Calculated properties

## orthorhombic Ni18Sc6Si11 [Immm, orthorhombic]
DFT-r2SCAN results
mean Bader basin volume (Sc): 9.8 Å³
mean Bader basin volume (Ni): 12.8 Å³
mean Bader basin volume (Si): 12.9 Å³

## SrAgBiF6 [P42nm]
DFT-r2SCAN results
mean Bader basin volume (Ag): 21.7 Å³
mean Bader basin volume (Sr): 17.8 Å³
mean Bader basin volume (Bi): 18.2 Å³
mean Bader basin volume (F): 18.0 Å³